Simulation summary

Compound  Symmetry  Method  Volume [Å³ per atom]
SnIn2Rh3  P-3m1, #164  r2SCAN  17
EuCa2BaSb2O  I4mm, #107  r2SCAN+rVV10  28